Calculated properties

O vacancy with added H near the interface of orthorhombic Hf0.5Zr0.5O2(100) on amorphous SiO2, orthorhombic Hf0.5Zr0.5O2 side, distance to interface 2 = 1.8 Å | DFT (r2SCAN) (remark: one site in one model; a metastable level in HSE06; the passivant doesn't stay bonded at the defect; its depth differs with its charge; the same calculation in HSE06 missed its lab check) | ε(+3/+2) above the valence band of orthorhombic-phase Hf0.5Zr0.5O2: 2.81 eV | ε(+2/+1) above the valence band of orthorhombic-phase Hf0.5Zr0.5O2: 1.72 eV